Simulation summary

Si(100)-(2×1), with one F on each dimer atom, etch step (*Si)2(*SiF)SiF + HF(g) → (*Si)(*SiF)SiF2 + *SiH (HF breaking the Si-Si back bond; biaxially strained by +2%), 1.23 nm² cell by transition-state theory on HSE06-D3(BJ)//r2SCAN+rVV10 with a ωB97M-V cluster correction (remark: r2SCAN+rVV10 missed its lab check on barriers) => log10 of the rate of crossing the barrier in s⁻¹ (from the gas at 1 Torr, per free site, 25 °C) -18.2, log10 of the rate of crossing the barrier in s⁻¹ (from the gas at 1 Torr, per free site, 250 °C) -9.2, log10 of the rate of crossing the barrier in s⁻¹ (from the gas at 1 Torr, per free site, 600 °C) -4.2, log10 of the rate constant of crossing the barrier in s⁻¹ (from the adsorbed state, 25 °C) -14.4, log10 of the rate constant of crossing the barrier in s⁻¹ (from the adsorbed state, 250 °C) -3.0, log10 of the rate constant of crossing the barrier in s⁻¹ (from the adsorbed state, 600 °C) 3.0
amorphous SiO2 with 4.1 OH per nm², reaction O-SiHCl2* + H2O → O-SiHCl(OH)* + HCl (co-reactant's ligand exchange; following O-H* + SiHCl3 → O-SiHCl2* + HCl; the grafted Si is bonded to one O of the surface), 1.45 nm² cell by transition-state theory on rev-vdW-DF2//r2SCAN+rVV10 (remark: r2SCAN+rVV10 missed its lab check on barriers; one patch of a glass that a learned potential made) => log10 of the rate of crossing the barrier in s⁻¹ (from the gas at 1 Torr, per free site, 100 °C) -0.8, log10 of the rate of crossing the barrier in s⁻¹ (from the gas at 1 Torr, per free site, 200 °C) -0.4, log10 of the rate of crossing the barrier in s⁻¹ (from the gas at 1 Torr, per free site, 300 °C) -0.1, log10 of the rate of crossing the barrier in s⁻¹ (from the gas at 1 Torr, per free site, 400 °C) 0.1, log10 of the rate constant of crossing the barrier in s⁻¹ (from the adsorbed state, 100 °C) 3.2, log10 of the rate constant of crossing the barrier in s⁻¹ (from the adsorbed state, 200 °C) 4.9